DFT results

compound & case & method & remark & defect segregation energy with respect to bulk RuAl (negative = bound) [eV] \\
\hline
diffusion of the Ru self-interstitial along the coincidence interface of RuAl(110) with O-terminated α-quartz SiO2(0001) & matched at 10:6 surface cells, rotated by 0°, SiO2 strained by 1.1% and -1% & RPBE & the same calculation in r2SCAN missed its lab check; an idealized interface; the defect's lowest form includes an antisite, and might come apart; not relaxed in its magnetic state; the interface was relaxed in a higher electronic state & -3.96 \\